First-principles data

- rhombohedral ordered Ge0.5Si2.5N4 [R-3m], oxygen at the nitrogen position (next to 4 Si), 1 out of 16: PBEsol cell length a 5.545 Å, c 13.66 Å, average of the 4 shortest interatomic distances from the doping site 1.979 Å, lattice volume change on a per-atom basis 1.013 %
- C15 CaPd2 [Fd-3m], Hf substituting for Ca, 25% Hf: PBEsol cell length a 7.543 Å, average of the 16 shortest interatomic distances from the doping site 3.128 Å, lattice volume change on a per-atom basis -2.553 %
- L12 Fe3Ge: PBEsol cell length a 3.597 Å, density 8.569 g/cm^3, mean NN distance 2.543 Å, shortest nearest-neighbor distance 2.543 Å; vs observed: a = 3.66 Å (cubic L1_2 (ε1))
- trigonal TiCuAl3 [P3m1], silver at the copper position, 1 out of 6: PBEsol cell length a 4.192 Å, c 5.427 Å, average of the 11 shortest interatomic distances from the doping site 2.735 Å, lattice volume change on a per-atom basis 1.646 %